At the mBJ level, orthorhombic ordered Mg0.75Zn0.25O (Cmmm) shows a me* of 0.39 mₑ.
According to PBE, the point defect Ti(Ta) (site 3 of 3) in monoclinic Ta5NbC6 (P2/m) (1 in 10) has an a of 5.476 angstrom, a b-axis lattice constant of 3.161 angstrom, a unit-cell parameter c of 7.735 angstrom, a mean dopant–neighbour distance over the 6 closest atoms of 2.219 angstrom and a change in cell volume per atom of -0.696 %.
According to r2SCAN, orthorhombic Pd4Ni2Si3 (010) (Amm2) (5.3 Å film) has a surface energy per unit area of 1.98 J/m^2.
According to PBE, rhombohedral ordered In0.5Al0.5P0.5Sb0.5 (11-20) (R3m) (6.4 Å film) (remark: doubtful: it includes the strain energy of another functional's geometry) has a surface energy per unit area of 0.57 J/m^2.
At the PET-OMAD-S (machine-learned potential) level, monoclinic Ag2CuSn (P21/m) shows a bulk elastic modulus of 100 GPa.
At the PBE level, the point defect S(Te) (6-fold site) in a sheet of bismuth telluride (1 in 21) shows an electron affinity of 4.53 eV.
According to PBEsol, a neutral Sc vacancy in orthorhombic LaScO3 (Pnma) (40-atom cell, from the pure elements) has a formation enthalpy of 13.58 eV.
According to PBEsol+D3(BJ), the neutral point defect Al(i) in trigonal Al2GaP3 (P3m1) (24-atom cell) (remark: doubtful) has a net spin magnetic moment per cell of 0.001 μ_B and a largest on-site spin moment of 0.000 μ_B.
According to r2SCAN+D3(BJ), an isolated sheet of monoclinic Ga3Te2Se (Cm) (2 layers) (remark: doubtful) has an IP of 5.33 eV.
At the LDA level, monoclinic H2MnO2 (C2/m) shows a largest on-site spin moment of 4.792 μ_B. As measured, H2MnO2 (trigonal, P-3m1) has an ordered moment of 4.9 μB (for Mn, 4.2 K).
According to rev-vdW-DF2, a sheet of SiH (P-3m1) (2 layers) has a cleavage energy of 0.19 J/m^2.
At the SCAN level, the (010) surface of GaAlB2N4 (Cm) (7.1 Å film) (remark: doubtful: it includes the strain energy of another functional's geometry) shows a surface energy per unit area of 1.33 J/m^2.
At the PBEsol level, tetragonal RhPt (110) (P4/mmm) (5.8 Å film) shows an average nearest-neighbor distance of 2.669 angstrom, a film thickness measured between the outermost atomic centers of 3.712 angstrom and a shortest interatomic contact of 2.667 angstrom.
According to r2SCAN, the neutral point defect V(Cl) in tetragonal potassium tetrachloropalladate(II) (P4/mmm) (28-atom cell) has a mean outward displacement of first-shell atoms from the defect site of 0.106 angstrom and a max. displacement of host atoms of 0.234 angstrom.
According to BLYP, an isolated sheet of Ga6TeSe5 (remark: doubtful) has an IP of 5.27 eV.
According to HSE06, silicon (111) (12.6 Å film, hydrogen-capped) has a calculated energy band gap of 1.60 eV. Experiment gives bulk Si (cubic, Fd-3m) a band gap of 1.12 eV (298 K).
At the PBE level, Sn substituting for Mn in InMnO3 (P63/mmc) (12.5% Sn) (remark: not the ground state) shows a density of electronic states g(E) within roughly 0.4 eV on either side of the Fermi level of 0.167 states/eV per atom, a spin polarisation in the vicinity of the Fermi level of 38.65 %, a net spin magnetic moment per cell of 28.11 μ_B and a largest on-site spin moment of 3.776 μ_B.
At the LDA level, an isolated sheet of rhombohedral NiTiCl6 (R3) (1 layer) shows an electron affinity of 5.95 eV.
According to PBE+D3(BJ), the (11-20) surface of AgInTe2 (R3m) (9.2 Å film) has an electron affinity of 4.26 eV.
At the HSE06 level, an isolated sheet of rhombohedral antimony telluride (R-3m) (3 layers) shows an electron affinity of 4.30 eV.
According to LDA, monoclinic ordered PtGe0.5Si0.5 (010) (P21/m) (5.5 Å film) has a density of electronic states g(E) within roughly 0.2 eV on either side of the Fermi level of 0.473 states/eV per atom.
According to r2SCAN, the neutral point defect N(i) in rhombohedral ordered Ge1.5Si1.5N4 (R3) (28-atom cell, from the pure elements) (remark: doubtful: it includes the strain energy of another functional's geometry) has a formation enthalpy of 3.70 eV.
According to PBEsol, monoclinic LiAgSe (100) (P21) (12.3 Å film) has an IP of 4.94 eV.
According to PBEsol, trigonal ordered Cd0.5Zn0.5S (P3m1) has a calculated min. direct gap of 1.164 eV.